First-principles data

crystal, space group, case, functional, remark, result
hexagonal lanthanum oxide, -, "yttrium–silicon defect pair (Y_La–Si_La), in its lowest form at each charge", HSE06, not checked against measurements, "change in charged-state formation energy at EF = VBM, q = +1, hydrostatic ΔV/V = -1.5% -76 meV; change in charged-state formation energy at EF = VBM, q = +1, hydrostatic ΔV/V = +1.5% 47 meV; change in defect formation energy at -2% biaxial strain in the (001) plane for charge state +1, with the Fermi level at the VBM -777 meV; change in defect formation energy at +2% biaxial strain in the (001) plane for charge state +1, with the Fermi level at the VBM 627 meV; formation energy change ΔE_form at the VBM for defect charge +1 (uniaxial stress ∥ [100], -1% strain) -33 meV; formation energy change ΔE_form at the VBM for defect charge +1 (uniaxial stress ∥ [100], +1% strain) 62 meV"
WSe2, -, "recoiling W atom, 2H polytype, bonded to 6 Se, 150-atom cell at 0 K, at r2SCAN+rVV10's lattice, kicked along [-0.32 1 -0.68 -0.47], 16° from pointing at a bonded neighbour, on a line that passes 0.7 Å from the Se atom 2.4 Å ahead", r2SCAN molecular dynamics, "not checked against measurements; the damage lies in a narrow window, as a stronger kick left none; from the kinematics of one head-on collision with a free atom", kinematic threshold energy Eth of incident Xe ions for any lasting lattice damage 29.2 eV; minimum incident electron energy to transfer the threshold displacement energy (any surviving defect) 1130 keV
gas-phase reaction WBr5 + PH3 → W(PH2)Br4 + HBr, -, -, r2SCAN-D4//ωB97X-D3(BJ), the same calculation in ωB97M-V missed its lab check on transition metals' reaction enthalpies; strong spin-orbit coupling is left out, ΔrH(298 K) 32.1 kJ/mol
"2nd intermediate of water cleaving the Ge–O bond of Ge(OH)3–OGe(OH)3 (cluster model, GeO2) in aqueous solution", -, "2 further explicit waters, in pure water, associative path; at this point: adduct", B3LYP-D4/C-PCM, -, Ge–O distance to the leaving group 1.898 Å
ordered Mg0.75Cd0.25Te, P-43m, "palladium atom occupying a magnesium lattice site (Pd_Mg), an ordered alloy", DD-RSH-CAM, "spin-orbit coupling matters here, and is left out; less sure for a partly filled d or f shell", transition level ε(+/0) measured from the VBM 0.50 eV; transition level ε(+/0) measured down from the CBM 2.85 eV; transition level ε(0/-) measured from the VBM 1.40 eV; transition level ε(0/-) measured down from the CBM 1.96 eV; transition level ε(-/2-) measured from the VBM 2.98 eV; transition level ε(-/2-) measured down from the CBM 0.37 eV
gaseous Ru(O)H2, -, name: dihydridooxoruthenium, G0W0@ωB97X-D3(BJ)//ωB97X-D3(BJ), not checked against measurements, "binding energy of occupied level 7 counted down from the HOMO, degenerate levels counted once 12.7 eV; binding energy of occupied level 8 counted down from the HOMO, degenerate levels counted once 13.0 eV; binding energy of occupied level 9 counted down from the HOMO, degenerate levels counted once 13.9 eV; binding energy of occupied level 10 counted down from the HOMO, degenerate levels counted once 14.4 eV; binding energy of occupied level 11 counted down from the HOMO, degenerate levels counted once 27.7 eV; binding energy of occupied level 12 counted down from the HOMO, degenerate levels counted once 29.0 eV"
bimolecular oxidative-addition reaction between RhCl3(g) and HBr(g) producing RhHBrCl3(g), -, -, transition-state theory with Eckart tunneling on CCSD(T)//ωB97X-D3(BJ), "the same calculation in ωB97M-V missed its lab check on rates; a ground state's spin is unsure; needs a change of spin, so may be far slower; may be far slower at low pressure; a path in another spin may be far faster; its basis overbinds saddles with such heavy atoms, so the barrier is probably too low", log10 of the high-pressure rate constant k∞ (cm³ molecule⁻¹ s⁻¹) on the triplet potential energy surface at T = 100 °C -21.9; log10 of the high-pressure rate constant k∞ (cm³ molecule⁻¹ s⁻¹) on the triplet potential energy surface at T = 200 °C -19.9; log10 of the high-pressure rate constant k∞ (cm³ molecule⁻¹ s⁻¹) on the triplet potential energy surface at T = 300 °C -18.5; log10 of the high-pressure rate constant k∞ (cm³ molecule⁻¹ s⁻¹) on the triplet potential energy surface at T = 400 °C -17.5
the reaction HfCp(NH)* → Hf(NH)* + (Cp)* on Hf/N-terminated HfN(100), -, -, r2SCAN+rVV10//rev-vdW-DF2, the same calculation in rev-vdW-DF2 missed its lab check, energy barrier for the surface reaction from the adsorbed initial state 1.70 eV
hydrogen interstitial defect in amorphous In-Ga-Mg oxide of metal composition In:Ga:Mg = 1:1:1, -, "mean over samples, Fermi level at the conduction band minimum, against ½H2", DD-PBE0, a learned potential made the glass; not checked against measurements, "ΔEf of the most stable configuration among the sites, q = +1 -0.31 eV; minimum E_form over sites (q = -1, non-hydride structures omitted at q = -1) -0.08 eV"
the aqueous oxidation of the Si-Si bond of SiH(SiH3)F-SiH3 (a cluster model of silicon) by H2O2 with HCl, -, "3 further explicit waters, etchant at 1 mol/L, its parts already together, an alternative to the lowest path found, one-step oxidation", ωB97M-V/C-PCM//B3LYP-D4, this method missed its lab check, Gibbs energy of activation at 25 °C taken as the largest increase from the reactants or any preceding minimum 107.7 kJ/mol
a-InGaZnO (In:Ga:Zn = 2:1:2), -, "O atom (bonded to 2 In and 1 Zn; to 3 In and 1 Zn without the defect; 2.81 Å from the defect) at an O vacancy holding one H (charge -1; as H on metal; the missing O was bonded to 3 In and 1 Ga; nearest metals Ga at 1.8 Å, In at 2.2 Å, In at 2.4 Å, In at 2.5 Å and Ga at 3.4 Å)", HSE06 on r2SCAN geometries, "such values missed their lab check; a learned potential made the glass; it may ionize in a larger cell; metals trap two of the electrons, and in HSE06 such forms are almost never as stable as charge +1", ¹⁷O quadrupolar coupling constant C_Q 4.60 MHz
"bare Si(111), with adatoms and rest atoms (2×2)", -, "C atom (bonded to 3 H and C) of intact adsorbed acetic acid, coverage 0.65 per nm²", HSE06 ΔSCF on r2SCAN+rVV10 geometries, "the real surface's full reconstruction is left out; at best metastable, as a reacted form is lower; a bond of the surface opens", "C 1s BE (vs. E_vac of the adsorbate-free surface, one-point calibration to experiment) 289.65 eV"
O_i in amorphous InGaZnO4 generated with a cooling rate of 3 K/ps, -, "at a site where it rests at charge 0 as a peroxide ion, with O bonded to Ga at 2.01 Å, In at 2.19 Å, In at 2.30 Å, and O bonded to Zn at 1.96 Å, In at 2.42 Å", HSE06 (relaxed in HSE06), "a learned potential made the glass; not checked against measurements, and a related check on crystals missed; one site in one model", effective correlation energy U_eff -0.41 eV
clean (010) surface of β-Ga2O3, -, "surface Ga atom (bonded to 3 O, and to Cl of the adsorbate; 0.1 Å below the adsorbate-free surface's top heavy atom; Ga-O 1.76 to 1.87 Å, Ga-adsorbate Cl 2.41 Å; one of 2 alike) beside reacted SiHCl3 (split into Cl2HSi (on Ga and O) and Cl (on Ga)), coverage 0.73 per nm²", HSE06 ΔSCF on r2SCAN+rVV10 geometries, "its lab check passed, but had no case like this; the surface is metastable, as it has a lower form; its calibration, in a metal, may not carry over; other products may be lower", "Ga 2p3/2 BE (vs. E_vac of the adsorbate-free surface, one-point calibration to experiment) 1123.38 eV"
the reaction SiHC(CH3)(NCH3)2* → SiC(CH3)(NCH3)2* + H* on Co(0001), -, -, optB88-vdW//rev-vdW-DF2, not checked against measurements, reaction energy for separately adsorbed reactants and products -0.81 eV
dissociation of adsorbed W(cyclo[CCHCHCHCHCH]) into W* and cyclo[CCHCHCHCHCH]* on W(110), -, -, rev-vdW-DF2, -, "r(W···C) of the scissile bond in the transition structure 2.65 Å; ν‡ (magnitude of the imaginary frequency, fixed slab) 50 cm⁻¹; net Bader charge of the adsorbate at the transition state -1.16 e; ZPVE correction to the forward barrier height -0.01 eV"
gaseous LaCl3(PMe3), -, name: trichloro(trimethylphosphine)lanthanum, ωB97M-V//ωB97X-D3(BJ), -, P 3p character of the orbital vacated on vertical ionization 48 %; Cl 3p character of the orbital vacated on vertical ionization 11 %; C 2p character of the orbital vacated on vertical ionization 10 %; La 5d character of the orbital vacated on vertical ionization 9 %; H 1s character of the orbital vacated on vertical ionization 9 %; P 3s character of the orbital vacated on vertical ionization 6 %
antimony telluride, R-3m, "tetradymite structure, in shear on (0001) along [2-1-10], other stresses relaxed", r2SCAN+rVV10, -, gap between the layers (at 5.2% shear strain) 3.089 Å; gap between the layers (at 5.7% shear strain) 3.095 Å; gap between the layers (at 6.1% shear strain) 3.114 Å; gap between the layers (at 7% shear strain) 3.167 Å
regular O atom (as a self-trapping site) near the interface of amorphous Al2O3 on amorphous InGa3Zn2O8, -, "1.9 Å into the amorphous Al2O3 from interface 2, at a site bonded to 2 Al", TASK, one site in one model; shallow levels aren't counted, q for E_VBM ≤ EF ≤ E_CBM in a-InGa3Zn2O8 0.00 e
a parallel bilayer of MgBr2 in AbC BcA stacking, -, "sites lettered from the bottom, anions in capitals", optB86b-vdW, not checked against measurements, theoretical Eg 4.61 eV
OH-terminated α-cristobalite SiO2(101) with 4.9 single Si-OH groups per nm², -, "band of the O-H stretch of weakly hydrogen-bonded OH bonded to Hf and Si (mixed with the O-H stretch of hydrogen-bonded OH bonded to Si; one mode per cell) at the reacting site after the step O-HfCl3* + Me2NNH2 → O-HfCl2(NHNMe2)* + HCl (earlier: HfCl4 binds at O-H and loses Cl as HCl), 1.6 nm² cell", r2SCAN+rVV10, the product may have lower forms, average length of the bonds undergoing the stretching vibration 0.971 Å; Cartesian IFC between the bonded atoms in the bond direction 45.4 eV/Å²; participation of the named motion in the band 71 %; hydrogen-bonding distance r(H···O) 2.46 Å
IrSi, Pnma, interstitial W, RPBE on r2SCAN geometries, not checked against measurements, "dissolution energy of W, referenced to bulk W 3.21 eV"
alpha-gallium nitride, -, "hydrogen–scandium defect pair (H_i–Sc_Ga), charge +1, atom: Sc with 4 N at 2.04 to 2.15 Å, part of the defect", PBEsol ΔSCF on r2SCAN geometries, "such values missed their lab check, which had only other elements", Sc 2p BE shift referenced to the scandium-on-gallium defect with charge 0 0.96 eV
diamond-cubic germanium, Fd-3m, "substitutional tungsten atom (W_Ge), net spin 2 μB at charge 0 and 1 μB at charge -1", r²SCAN, the spin is unsure; one charge would lose its carrier to a band, total mass-weighted distortion ΔQ (0/-1) 1.11 amu^½ Å; largest shift in atomic position between the relaxed 0 and -1 charge states 0.04 Å
[Ce(H2O)8]³⁺(aq) + C6H12NO4⁻(aq) ⇌ [Ce(C6H12NO4)(H2O)4]²⁺(aq) + 4 H2O, -, "ligand, in any protonation state: bicinate", LC-ωPBE-D3(BJ)/SMD//B3LYP-D4 with no outer waters, the same calculation in ωB97M-V/SMD missed its lab check; the method's mean absolute error on like measurements is 10.4 log units, log K for binding at 25 °C 15.3
gas-phase ligand-exchange reaction SiH3N(CH3)2 + SiF4 → SiH2FN(CH3)2 + SiHF3, -, -, ωB97M-V//ωB97X-D3(BJ), -, "transmission coefficient κ (Eckart tunneling, highest TS, 100 °C) 1; transmission coefficient κ (Eckart tunneling, highest TS, 200 °C) 1; transmission coefficient κ (Eckart tunneling, highest TS, 300 °C) 1; transmission coefficient κ (Eckart tunneling, highest TS, 400 °C) 1"
rutile germanium dioxide, P4_2/mnm, "nickel atom occupying a germanium lattice site (Ni_Ge), charge -2, spin 1, about D2h symmetry, nucleus: O with 2 Ge at 1.80 Å and 1 Ni at 2.00 Å, 2.0 Å from the atom with the most spin, mean of 2 alike", DD-PBE0 on HSE06 geometries, -, isotropic part of the ¹⁷O hyperfine tensor -34.4 MHz; uniaxial hyperfine constant b of the oxygen-17 nucleus (A∥ = a + 2b) -3.44 MHz; ¹⁷O quadrupole coupling constant 7.35 MHz; Voronoi spin population of the atom 0.031 electrons
amorphous InZnO_x (In/Zn = 1/3), -, "O atom (bonded to 1 In and 3 Zn at 2.00 to 2.15 Å), defect-free, quenched sample 7", LAK on r2SCAN geometries, such values missed their lab check; a learned potential made the glass, ¹⁷O quadrupolar coupling constant C_Q 3.23 MHz
splitting of surface-bound AlCl3 into surface-bound AlCl2 and Cl on the Al/Rh-terminated (110) face of RhAl already carrying 15.8 adsorbed aluminum atoms per square nanometer, -, 1.01 nm² cell, rev-vdW-DF2, this method missed its lab check on clean surfaces' barriers; the surface itself rearranges, energy barrier for the surface reaction from the adsorbed initial state 0.18 eV; TS energy vs. gas-phase reactant -1.82 eV
Ar at the coincidence interface of Mo(110) with bcc Ta(110), -, "one solute atom per 0.63 nm², matched at 9:8 surface cells, rotated by 19.5°, Ta strained by 1.1% and 1.1%", RPBE, "the same calculation in r2SCAN missed its lab check; an idealized interface, with no sites tried inside the Ta; an atom of the conductor has entered the other material", "Rice-Wang strengthening energy per solute atom (positive = strengthening, negative = embrittling), solute remaining on the Ta surface -8.31 eV"
a-InGaZnO (In:Ga:Zn = 1:1:4), -, "O atom (neighbours Ga at 1.85 Å (which has 4 O), Zn at 1.93 Å (5 O), Zn at 1.93 Å (4 O)), defect-free, quenched sample 5, 1 eV broadening, energy scale calibrated to ZnO's measured peak", r2SCAN with a full core hole, such values missed their lab check; a learned potential made the glass, "leading-edge position of the O K-edge XAS at σ_abs = 0.25 Mb 532.40 eV; center of gravity of the O K-edge absorption from 528 to 548 eV 538.46 eV; oxygen K-edge absorption peak energy (1st of 4 peaks) 535.2 eV; E_peak (O K-edge XAS, 2nd of 4 peaks) 536.9 eV; energy of the 3rd of 4 absorption maxima at the oxygen K edge 540.1 eV; X-ray absorption peak energy Ep (O K edge, 4th of 4 peaks) 545.5 eV"
Si2Cl6 adsorbed on Si-terminated tetragonal MoSi2(112) precovered with 4.8 I per nm², -, 1.24 nm² cell, rev-vdW-DF2, this method missed its lab check on clean surfaces, ΔE_ads (negative for stable adsorption) -0.38 eV; adsorption energy difference from the bare surface (positive if weaker) 0.20 eV